DFT results

With DFT (r2SCAN), we obtain for Pb4Sn2Sb2O13 [Imm2] an average net Bader charge per Pb atom of 1.39 e, an average net Bader charge per Sn atom of 2.61 e, an average net Bader charge per Sb atom of 3.10 e and an average net Bader charge per O atom of -1.31 e.
Calculations on La2SeS2 [Cmc21] with r2SCAN+rVV10 yield an average net Bader charge per La atom of 1.86 e, an average net Bader charge per Se atom of -1.16 e and an average net Bader charge per S atom of -1.28 e.
Calculations on Sm2Ni3Si5 [Ibam] with DFT (r2SCAN) yield an average net Bader charge per Sm atom of 1.51 e, an average net Bader charge per Ni atom of -0.74 e and an average net Bader charge per Si atom of -0.16 e.
With r2SCAN+rVV10, we obtain for CuInTe2 (copper indium telluride) [R3m] an average net Bader charge per Cu atom of 0.21 e, an average net Bader charge per In atom of 0.76 e and an average net Bader charge per Te atom of -0.48 e.
With DFT (r2SCAN), we obtain for Tb2HfS5 [Pnma] an average net Bader charge per Tb atom of 1.96 e, an average net Bader charge per Hf atom of 2.25 e and an average net Bader charge per S atom of -1.23 e.
Calculations on Cs3Co2F9 [C2/c] with r2SCAN+U yield an average net Bader charge per Cs atom of 0.94 e, an average net Bader charge per Co atom of 1.95 e and an average net Bader charge per F atom of -0.74 e.
Calculations on V6PtIn [Pm-3] with DFT (r2SCAN) yield an average net Bader charge per V atom of 0.57 e, an average net Bader charge per Pt atom of -2.27 e and an average net Bader charge per In atom of -1.14 e.
Calculations on La2Sc4Si3O2 [I4/mmm] with DFT (r2SCAN) yield an average net Bader charge per La atom of 1.37 e, an average net Bader charge per Sc atom of 1.61 e, an average net Bader charge per Si atom of -2.09 e and an average net Bader charge per O atom of -1.46 e.
Calculations on HfNbGaC [P-3m1] with DFT (r2SCAN) yield an average net Bader charge per Hf atom of 1.64 e, an average net Bader charge per Nb atom of 1.30 e, an average net Bader charge per Ga atom of -0.87 e and an average net Bader charge per C atom of -2.06 e.
Calculations on Ba3Ag9In2 [Immm] with DFT (r2SCAN) yield an average net Bader charge per Ba atom of 1.25 e, an average net Bader charge per Ag atom of -0.44 e and an average net Bader charge per In atom of 0.10 e.
With r2SCAN+rVV10, we obtain for SrSbS2I [P21/m] an average net Bader charge per Sr atom of 1.56 e, an average net Bader charge per Sb atom of 1.26 e, an average net Bader charge per S atom of -1.04 e and an average net Bader charge per I atom of -0.75 e.
Calculations on Pb3HgBr6 [P21/m] with r2SCAN+rVV10 yield an average net Bader charge per Pb atom of 1.20 e, an average net Bader charge per Hg atom of 0.03 e and an average net Bader charge per Br atom of -0.61 e.